* gaseous SnH3Cl⁺, doublet, cation of: chlorotrihydridotin: ωB97X-D3(BJ) stockholder (Hirshfeld) charge on Sn 0.77 e, min. signed Hirshfeld charge on one H atom 0.02 e, most positive stockholder (Hirshfeld) charge of any H atom 0.07 e, stockholder (Hirshfeld) charge on Cl 0.12 e, Sn Hirshfeld spin population 0.18, minimum stockholder (Hirshfeld) spin population at an individual H atom 0.01
* gaseous SnF4(OH2)⁻, doublet, in loosely held pieces, anion of: aquatetrafluorotin: ωB97X-D3(BJ) stockholder (Hirshfeld) charge on Sn 0.52 e, min. signed Hirshfeld charge on one F atom -0.37 e, most positive stockholder (Hirshfeld) charge of any F atom -0.32 e, Sn Hirshfeld spin population 0.61, minimum stockholder (Hirshfeld) spin population at an individual F atom 0.04, highest fluorine atomic spin population (Hirshfeld) 0.15